First-principles data

Task: estimate the GGA-PBEsol result for Ca2NaPO (P4/mmm, No. 123).
Answer: elastic stiffness c13 18.60 GPa, elastic stiffness c33 145.4 GPa, elastic stiffness c44 39.81 GPa, Poisson's ratio (Voigt–Reuss–Hill average) 0.194, polycrystalline longitudinal sound velocity 7.030 km/s and isotropic aggregate V_S 4.332 km/s

Task: estimate the GGA-PBEsol result for Y2MgAl (P4/mmm).
Answer: elastic stiffness c13 46.33 GPa, elastic stiffness c33 70.17 GPa, elastic stiffness c44 58.85 GPa, directionally averaged bare plasma frequency 2.908 eV, unscreened plasma energy in the basal plane 2.864 eV and c-axis unscreened plasma energy 2.995 eV

Q: What does DFT-LDA give for Ag2SrS2 (P-3m1, No. 164)?
A: The elastic stiffness c13 is 51.52 GPa, the elastic stiffness c33 is 113.3 GPa, the elastic stiffness c44 is 22.02 GPa, the Poisson's ratio (Voigt–Reuss–Hill average) is 0.336, the polycrystalline longitudinal sound velocity is 4.325 km/s and the isotropic aggregate V_S is 2.152 km/s.

Task: estimate the GGA-PBEsol result for ordered MgSe0.75Te0.25 (R3m, No. 160).
Answer: elastic stiffness c13 30.10 GPa, elastic stiffness c33 71.94 GPa, elastic stiffness c44 11.65 GPa, Poisson's ratio (Voigt–Reuss–Hill average) 0.356, polycrystalline longitudinal sound velocity 4.259 km/s and isotropic aggregate V_S 2.012 km/s

Task: estimate the HSE result for AuLaSb (P3m1, No. 156).
Answer: elastic stiffness c13 43.10 GPa, elastic stiffness c33 85.40 GPa, elastic stiffness c44 46.10 GPa, Poisson's ratio (Voigt–Reuss–Hill average) 0.257, polycrystalline longitudinal sound velocity 3.740 km/s and isotropic aggregate V_S 2.138 km/s

Q: What does r²SCAN give for Al2RhRu (P4/mmm, No. 123)?
A: The elastic stiffness c13 is 138.3 GPa, the elastic stiffness c33 is 381.6 GPa, the elastic stiffness c44 is 130.1 GPa, the Poisson's ratio (Voigt–Reuss–Hill average) is 0.257, the polycrystalline longitudinal sound velocity is 6.943 km/s and the isotropic aggregate V_S is 3.971 km/s.

Q: What does SOGGA give for Ta3In (P4/mmm)?
A: The elastic stiffness c13 is 130.3 GPa, the elastic stiffness c33 is 228.5 GPa, the elastic stiffness c44 is 109.3 GPa, the Poisson's ratio (Voigt–Reuss–Hill average) is 0.293, the polycrystalline longitudinal sound velocity is 4.386 km/s and the isotropic aggregate V_S is 2.373 km/s.

Task: estimate the GGA-PBEsol result for Sn3AsO4F3 (R3, No. 146).
Answer: elastic stiffness c13 4.93 GPa, elastic stiffness c33 47.96 GPa, elastic stiffness c44 14.23 GPa, Poisson's ratio (Voigt–Reuss–Hill average) 0.151, polycrystalline longitudinal sound velocity 2.430 km/s and isotropic aggregate V_S 1.558 km/s

Task: estimate the rVV10 result for La2CF2 (P-3m1, No. 164).
Answer: elastic stiffness c13 63.33 GPa, elastic stiffness c33 155.6 GPa, elastic stiffness c44 47.98 GPa, Poisson's ratio (Voigt–Reuss–Hill average) 0.294, polycrystalline longitudinal sound velocity 5.205 km/s and isotropic aggregate V_S 2.810 km/s

Q: What does GGA-PBEsol give for CoVSi (P-62m, No. 189)?
A: The elastic stiffness c13 is 183.3 GPa, the elastic stiffness c33 is 285.5 GPa, the elastic stiffness c44 is 140.6 GPa, the largest single-site spin moment (m_max) is 0.073 μB, the Poisson's ratio (Voigt–Reuss–Hill average) is 0.290 and the polycrystalline longitudinal sound velocity is 7.581 km/s.

Task: estimate the HSE result for VPd2Ni (P4/mmm).
Answer: elastic stiffness c13 139.9 GPa, elastic stiffness c33 273.5 GPa, elastic stiffness c44 106.9 GPa, Poisson's ratio (Voigt–Reuss–Hill average) 0.339, polycrystalline longitudinal sound velocity 5.362 km/s and isotropic aggregate V_S 2.648 km/s

Q: What does HSE give for RbTlBa2Cl6 (R3)?
A: The elastic stiffness c13 is 13.43 GPa, the elastic stiffness c33 is 17.91 GPa, the elastic stiffness c44 is 7.09 GPa, the Poisson's ratio (Voigt–Reuss–Hill average) is 0.352, the polycrystalline longitudinal sound velocity is 2.725 km/s and the isotropic aggregate V_S is 1.301 km/s.